{"compound": "monoclinic germanium disulfide", "space_group": "P21/c, no. 14", "method": "r2SCAN+D3(BJ)", "ρ [g/cm^3]": 3.121, "⟨dNN⟩ [Å]": 2.221, "lattice parameter a [Å]": 6.122, "unit cell dimension b [Å]": 8.130, "lattice constant c [Å]": 5.978, "β (conventional cell) [°]": 102.0, "measured": "GeS2 (orthorhombic, Fdd2): density = 3.01 g/cm³"}
{"compound": "monoclinic Cu5Sn", "space_group": "C2, no. 5", "method": "DFT-PBEsol", "ρ [g/cm^3]": 9.323, "⟨dNN⟩ [Å]": 2.585, "lattice parameter a [Å]": 7.949, "unit cell dimension b [Å]": 4.573, "lattice constant c [Å]": 5.053, "β (conventional cell) [°]": 122.2}